Calculated properties

HSEsol predicts that α-CaAlF5 has a total magnetic moment per atom of 0.00 μB per atom.

r²SCAN gives Ba1 Rh1 Sb2 in No. 63 a formation energy from the elements of -0.89 eV/atom.